Compound & Symmetry & System & Theory & Nearest-neighbor distance averaged over all atoms [Å] & ⟨d⟩ from the Sr site to its 12 NNs [Å] \\
\hline
lead strontium titanium oxide (PbSrTi$_{2}$O$_{6}$) & #123 & lattice fixed to that of PbCaTi$_{2}$O$_{6}$ & r2SCAN & 2.110 & 2.748 \\